We ran PET-OMat-S (machine-learned potential) on CaLaPtCu (P3m1) and found that its shear modulus (Hill average) is 20.71 GPa, its Young's modulus (Hill average) is 55.62 GPa, its elastic constant C11 is 83.31 GPa, its elastic constant C12 is 45.99 GPa, its elastic constant C13 is 41.74 GPa and its elastic constant C33 is 106.2 GPa.
When Rh2CuAl2 (P3m1) is calculated with PET-OMat-S (machine-learned potential), the shear modulus (Hill average) is 49.12 GPa, the Young's modulus (Hill average) is 132.3 GPa, the elastic constant C11 is 223.7 GPa, the elastic constant C12 is 109.9 GPa, the elastic constant C13 is 89.08 GPa and the elastic constant C33 is 276.0 GPa.
We ran HSE06 on CrInO2 (R-3m) and found that its shear modulus (Hill average) is 83.07 GPa, its Young's modulus (Hill average) is 212.3 GPa, its elastic constant C11 is 292.2 GPa, its elastic constant C12 is 84.17 GPa, its elastic constant C13 is 72.71 GPa and its elastic constant C33 is 398.4 GPa.
We ran SevenNet-l3i5 (machine-learned potential) on AgRh2MgB (P4/mmm) and found that its shear modulus (Hill average) is 30.96 GPa, its Young's modulus (Hill average) is 86.64 GPa, its elastic constant C11 is 267.9 GPa, its elastic constant C12 is 128.9 GPa, its elastic constant C13 is 74.12 GPa and its elastic constant C33 is 219.8 GPa.
We ran PET-OMat-S (machine-learned potential) on ordered Cd0.4Hg0.4Zn0.2Se (Imm2) and found that its shear modulus (Hill average) is 16.58 GPa, its Young's modulus (Hill average) is 44.26 GPa, its Poisson's ratio (Hill average) is 0.335, its longitudinal speed of sound in a polycrystal is 3.273 km/s, its transverse speed of sound in a polycrystal is 1.630 km/s and its elastic Debye temperature is 177.4 K.
We ran PET-OMat-S (machine-learned potential) on Ni3RuY4 (P4/mmm) and found that its shear modulus (Hill average) is 35.31 GPa, its Young's modulus (Hill average) is 93.31 GPa, its elastic constant C11 is 153.9 GPa, its elastic constant C12 is 52.44 GPa, its elastic constant C13 is 57.65 GPa and its elastic constant C33 is 139.9 GPa.
We ran MACE-MPA-0+D3(BJ) (machine-learned potential) on Ba2CN2BrI (Cm) and found that its shear modulus (Hill average) is 9.12 GPa, its Young's modulus (Hill average) is 25.30 GPa, its Poisson's ratio (Hill average) is 0.387, its longitudinal speed of sound in a polycrystal is 3.366 km/s, its transverse speed of sound in a polycrystal is 1.445 km/s and its elastic Debye temperature is 159.5 K.
We ran PBEsol on Au3PSe4 (Pmn21) and found that its shear modulus (Hill average) is 9.84 GPa, its Young's modulus (Hill average) is 27.55 GPa, its Poisson's ratio (Hill average) is 0.400, its longitudinal speed of sound in a polycrystal is 2.647 km/s, its transverse speed of sound in a polycrystal is 1.083 km/s and its elastic Debye temperature is 128.0 K.